{"compound": "CuAuI2", "space_group": "C2/m", "method": "r2SCAN+rVV10", "V/N [Å³ per atom]": 30.4}
{"compound": "Pb3GeTe4", "space_group": "#166", "method": "rev-vdW-DF2", "V/N [Å³ per atom]": 32.6}